Computed values

| Compound | Symmetry | Case | Theory | Remark | Formation energy from the elements [eV per atom] |
|---|---|---|---|---|---|
| Au3Sn2Bi2 | C2/m | - | LDA | doubtful: it includes the strain energy of another functional's geometry | -0.11 |
| Ti4Mo3 | R-3m | - | SevenNet-l3i5 (machine-learned potential) | - | -0.16 |
| Y₈C₂SeS₃ | C2/m | - | r²SCAN | - | -1.51 |
| Pb4Sn2Mg2Te3S5 | P1 | - | PET-OMAD-S (machine-learned potential) | - | -0.57 |
| Fr₂NaAsBr₆ | Fm-3m | - | PBEsol | - | -1.35 |
| Sr₂MgNiIn₆ | P-3m1 | - | PBEsol | - | -0.31 |
| SrCaSCl₂ | P2/m | - | PET-OMat-S+D3(BJ) (machine-learned potential) | - | -2.54 |
| Rb₂TeCl₄I₂ | I4/m | - | r²SCAN | - | -1.32 |
| Mn₂FeAs | F-43m | - | r²SCAN | doubtful: it includes the strain energy of another functional's geometry | 0.06 |
| Zr₃MoC₂N₂ | Cm | - | PBEsol | - | -1.15 |
| HfTi₃Mn₂ | P4/mmm | - | MACE-MPA-0 (machine-learned potential) | - | -0.16 |
| Ge₃AsP₂ | C2/m | nanosheet, 1 layer thick | rVV10 | - | 0.07 |
| GaB₂N₃ | Amm2 | - | rev-vdW-DF2 | - | -0.89 |
| YSc₂In₃Te₆ | C2/m | - | r²SCAN | - | -1.06 |
| Sr₃Au₂In₇ | C2/m | - | r2SCAN+rVV10 | - | -0.51 |
| Ba₂SbSnP | P2₁/m | - | HSE06 | - | -0.93 |
| Bi₂In₂Te₅S | Pm | - | rVV10 | - | -0.26 |
| TiSn₂S₂Se₄ | C2/m | - | rVV10 | - | -0.58 |
| Cs₂HgBr | Cmcm | - | PBEsol | - | -1.03 |
| HfTiSi | P-62m | - | OFR2 | doubtful: it includes the strain energy of another functional's geometry | -0.76 |
| Li₂TaO₃ | C2/m | - | PBEsol | - | -2.44 |
| TaW₃SSe₇ | Cm | - | rVV10 | - | -0.57 |
| TiNbPd₁₄ | Cmmm | - | r²SCAN | - | -0.35 |
| TiPd₂Au₄ | C2/m | - | mBEEF | doubtful: it includes the strain energy of another functional's geometry | -0.40 |